* RhPt₃Sb₈ (rhodium platinum antimonide) (R-3): PBEsol electronic DOS in a window of about ±0.4 eV centered on the Fermi energy 0.374 states/eV per atom